Calculated properties

Be-doped rock-salt MgO (8 Be replacing Mg in 16 formula units), zero-stress geometry in I41/a, lowest-energy atomic arrangement found, axes chosen so that apc ≤ bpc ≤ cpc | LDA (remark: not checked against measurements; the rock-salt cell is probably only metastable; the rock-salt cell is far from its ideal form) | unit-cell edge length a 3.953 Å | b 4.246 Å | c-axis lattice constant 4.246 Å | V/Z 17.82 Å^3
non-crystalline In-Ga oxide of metal composition In:Ga = 3:1, O atom (bonded to 2 In and 1 Ga at 1.84 to 2.21 Å), defect-free, melt-quenched sample 5 | r2SCAN (remark: such values missed their lab check; a learned potential made the glass) | ¹⁷O NMR quadrupolar coupling parameter C_Q 4.11 MHz | η (EFG) 0.51
IrAl (Pm-3m), interstitial I, most stable site, I next to 2 Al and 4 Ir, host Al displaced off the lattice sites | r2SCAN (remark: the real crystal is probably full of vacancies, unlike this ideal one) | minimum I-Al distance 2.29 Å | minimum I-Ir distance 2.45 Å | d(I–V_Al) with the vacancy at the nearest ideal Al site 1.52 Å
Ru (P6₃/mmc, no. 194), ordered alloy with P substituting for 1 of 16 Ru atoms, neutral Ru15P cell of symmetry Pm | RPBE | average lattice constant a (per host unit cell) 2.727 Å | average lattice parameter c referred to the host unit cell 4.322 Å
reaction Co(Me-amd)2* → Co(Me-amd)* + Me-amd* on Si-terminated CoSi2(111) precovered with 6.1 Co per nm², 1.49 nm² cell, Me-amd: N,N'-dimethylacetamidinate | optB88-vdW//rev-vdW-DF2 (remark: the same calculation in rev-vdW-DF2 missed its lab check on clean surfaces' barriers; the barrier may be too high, as the path starts above the reactants' lowest state; DFT didn't follow the whole path) | intrinsic activation energy of the surface step, from the adsorbed reactant 0.87 eV | energy of the activated complex relative to the reactant in the gas phase -3.27 eV
amorphous indium gallium zinc oxide with an atomic ratio of In:Ga:Zn = 2:1:2, O atom (of a hydroxyl; neighbours Zn at 1.94 Å (which has 4 O), In at 2.06 Å (5 O); H at 0.987 Å; 0.99 Å from the defect) at interstitial H (charge +1; as a hydroxyl; nearest metals Zn at 2.5 Å, In at 2.7 Å, Zn at 2.7 Å, In at 2.8 Å and In at 3.5 Å) | r2SCAN (remark: not checked against measurements; a learned potential made the glass; includes a lasting rearrangement of the glass; without the cell's charged background, about 0.2 eV higher per unit of positive charge; with the core hole its sign may differ) | initial-state O 1s core-level shift (CLS) from the mean O binding energy in the defect-free film 0.72 eV | O 1s binding energy shift in the initial-state approximation, relative to the same atom without the defect 0.88 eV
the reaction O2* → 2 O* on Si-terminated HfSi(210) (axes b < c < a) | optB88-vdW//rev-vdW-DF2 (remark: the same calculation in rev-vdW-DF2 missed its lab check; it probably has a faster way to split; the saddle is mainly another motion than the bond's breaking) | intrinsic activation energy of the surface step, from the adsorbed reactant 0.06 eV | energy of the activated complex relative to the reactant in the gas phase -2.91 eV
V_O defect in the interface region of a-ZrO₂ on a-SiO₂, 4.0 Å deep in the a-ZrO₂ layer measured from interface 2, bonded to 3 Zr | HSE06 (remark: one site in one model) | net spin moment of the cell at charge 0 0.00 μ_B | shortest Zr-Zr distance across the vacancy in charge state 0 3.11 Å
a single Ag adatom on bare InAs(110) | transition-state theory on rev-vdW-DF2 with r²SCAN+rVV10's prefactor (remark: the same calculation in r2SCAN+rVV10 missed its lab check on barriers) | hopping rate per path in the second easiest direction at 25 °C 0.095 s⁻¹ | hopping rate per path in the second easiest direction at 100 °C 42 s⁻¹ | hopping rate per path in the second easiest direction at 250 °C 43000 s⁻¹ | hopping rate per path in the second easiest direction at 400 °C 2e+06 s⁻¹
a-InGaZnO₄ (low density, 5.53 g/cc), O atom (neighbours Ga at 1.94 Å (which has 5 O), In at 2.08 Å (4 O), In at 2.19 Å (6 O); 3.5 Å from the defect) at an O vacancy (charge 0; the missing O was bonded to 2 In and 2 Ga; nearest metals Ga at 1.7 Å, In at 1.8 Å, In at 2.4 Å, Ga at 2.5 Å and In at 3.3 Å) | LAK with a full core hole on r²SCAN geometries (remark: such values missed their lab check; a learned potential made the glass) | E_onset(with defect) − E_onset(without defect) for the same atom's O K-edge absorption -0.25 eV | shift of the intensity-weighted mean energy of the O K-edge absorption vs. the same atom with the defect absent 0.23 eV
amorphous indium gallium zinc oxide with an atomic ratio of In:Ga:Zn = 1:4:1, O atom (bonded to 1 In and 2 Ga; 3.26 Å from the defect) at interstitial H (charge -1; as a hydroxyl; nearest metals Ga at 2.5 Å, Ga at 2.6 Å, In at 2.8 Å, Ga at 2.8 Å and Ga at 3.6 Å) | HSE06 on r²SCAN geometries (remark: such values missed their lab check; a learned potential made the glass; metals trap two of the electrons, and in HSE06 such forms are almost never as stable as charge +1) | ¹⁷O NMR quadrupolar coupling parameter C_Q 5.52 MHz
gaseous InMe2(SMe), name: (methanethiolato)dimethylindium | G0W0@ωB97X-D3(BJ)//ωB97X-D3(BJ) (remark: not checked against measurements) | binding energy of occupied level 8, counted from the highest, with levels of like energy grouped 19.5 eV | binding energy of occupied level 9, counted from the highest, with levels of like energy grouped 21.7 eV | binding energy of occupied level 10, counted from the highest, with levels of like energy grouped 23.7 eV | binding energy of occupied level 11, counted from the highest, with levels of like energy grouped 24.1 eV | binding energy of occupied level 12, counted from the highest, with levels of like energy grouped 24.1 eV | binding energy of occupied level 13, counted from the highest, with levels of like energy grouped 24.2 eV